β-Ga2O3, C(O) center, charge +4, at a 4-fold site of Ga and a 3-fold site of O, C1 symmetry, local vibrational mode: the 3rd highest of 3 found about its light atoms, mostly of atoms other than the defect's C
functional: HSE06 at r²SCAN's lattice
remark: its lab check passed, but had no case like this; further local modes may be missing
harmonic frequency calculated in the 80-atom host supercell with one k-point: 1109 cm^-1

monoclinic HfO2 in #14, F(i)–Sn(Hf) center, charge -3, atom: O with 3 Hf at 1.99 to 2.89 Å, 1 Sn at 2.32 Å, 1 F at 2.39 Å and 1 O at 2.40 Å, 2.3 Å from the defect
functional: HSE06 ΔSCF on r²SCAN geometries
remark: such values missed their lab check
O 1s binding energy shift with respect to the corresponding site in the pristine bulk: -1.48 eV
O 1s core-level binding energy shift relative to the average over O sites in the perfect crystal: -1.74 eV

NiAl in Pm-3m, free-standing 0.41 nm thick (111) film, 5 atomic layers, both faces Al-terminated
functional: r²SCAN
Fermi-level DOS per atom: 0.326 states/(eV atom)

InGaZnO4 in #10, Si(Ga)–Mg(Zn) center, Ga and Zn ordered in rows, charge +1, C1 symmetry, local vibrational mode: the 3rd highest of 4, mostly of atoms other than the defect's Si
functional: r²SCAN
remark: its lab check passed, but had no case like this
Δω_harm (²⁸Si→³⁰Si at defect Si): -2.2 cm^-1

an isolated pair of neutral N and Bi atoms, lowest electronic state found, relative to the separate atoms
functional: scalar-relativistic LDA
remark: not checked against measurements; lacks spin-orbit coupling, which matters here
V(r = 0.8 Å): 189.5 eV
V(r = 0.9 Å): 118.2 eV
V(r = 1 Å): 74.29 eV
V(r = 1.1 Å): 45.31 eV
V(r = 1.2 Å): 26.11 eV
V(r = 1.3 Å): 13.64 eV

In3AlAs4 in #215, Na(In) center, an ordered alloy
functional: HSE06
remark: may be too deep; a charge may not be stable
ZPL (e⁻ capture at q = -1): 0.56 eV
relaxation energy E_rel (electron capture, initial charge -1): 0.27 eV
mean phonon energy ħω for electron capture at q = -1: 20 meV
HR factor S, lower limit (e⁻ capture, charge state -1): 13.6
classical barrier for electron capture by multiphonon emission at a center of charge -1: 0.08 eV
PL band maximum ħω_max for radiative capture of a CBM electron in charge state -1: 0.29 eV

AlAs grown pseudomorphically on GaAs(001), interface 1
functional: HSE06
remark: this method missed its lab check
valence band offset (VBM of GaAs less that of AlAs): 0.51 eV

Cl on S's site in free-standing monolayer 1T-PtS2
functional: r²SCAN+rVV10 + spin-orbit coupling
remark: such values missed their lab check
trap level E_t − E_v (+1/0): 0.96 eV
trap depth E_c − E_t (+1/0): 1.06 eV
ε(+1/0) − E_vac: -5.64 eV
trap level E_t − E_v (0/-1): 2.01 eV
trap depth E_c − E_t (0/-1): 0.01 eV
ε(0/-1) − E_vac: -4.59 eV